Ti₂NbVO₈(100) slab in Imm2, No. 44, 9.8 Å thick layer by MS-B86bl → total magnetic moment per atom 0.17 μB/atom